First-principles data

Crystal	Symmetry	System	Functional	Calculated energy band gap [eV]	experimental value
TaW2MoAs4	Amm2	on the lattice of TaW2MoP4	r2SCAN+SOC	0.00	-
Ag3 Na1 Se4 Zr1	P-43m, cubic	-	HSE	2.14	-
Zn4AsPN6	Cm	+2% biaxial strain in the (010) plane	HSE	3.20	-
As4 Ge2 Hg1 Mg1	I-4, tetragonal	uniaxial [001] strain of -1.2%	HSE	0.63	-
Lu2AlGaN4	C2/m	on the lattice of Sc2AlGaN4	DFT-LDA	0.55	-
YMn2Si2	Fmmm	-	HSE	0.00	-
Pd1 Te4 Zr1	P-3m1, trigonal	-	rSCAN	0.00	-
Sr2Ni2Ru2Si3Ge	C2	+0.75% biaxial strain in the (001) plane	HSE	0.00	-
Ag1 Ba1 C2	P4/mmm, tetragonal	-	HSE12s+SOC	0.00	-
Cr1 In1 O2	R-3m, rhombohedral	(11-20) in-plane biaxial strain of +1%	HLE17	0.00	-
Au1 C2 Na1	P4/mmm, tetragonal	-	SCAN	1.41	-
Al5 As3 In1 Sb3	P3m1, trigonal	-	HSE	1.04	-
O8 Si3 Sn1	C2/m, monoclinic	-	r²SCAN	4.29	-
Al2 Ca1 Ni1 Zn1	I4mm, tetragonal	at the lattice parameters of SrNiZnAl2	HISS	0.00	-
GeSi10C	P3m1	-	AM05	0.00	-
Li5Cu	P4/mmm	on the lattice of Ag5Cu	HSE	0.00	-
Cd1 N6	C2, monoclinic	uniaxial [100] strain of +1.2%	r2SCAN+SOC	2.69	-
Ta2RhNiCu2Al2	P-4m2	-	DFT-LDA	0.00	-
S8 Sn1 Ti3	C2/m, monoclinic	-	HSE06+D3(BJ)	0.35	-
Ag1 F1 Pb1 Se1	P4/nmm, tetragonal	(001) in-plane biaxial strain of -1.5%	r2SCAN+rVV10+SOC	1.40	-
Pb5 S2 Se3	Immm, orthorhombic	-	HSE	0.80	-
Nb1 Ru3	P63/mmc, hexagonal	at the lattice parameters of WRu3	MS0	0.00	unstrained Nb1 Ru3 (phase not stated): band gap = 0 eV (a metal, no gap)
As1 F5 K2	I4mm, tetragonal	-	GW (G₀W₀@LDA)	8.34	-
HBr phase III	-	P = 1 GPa	MS1	5.51	-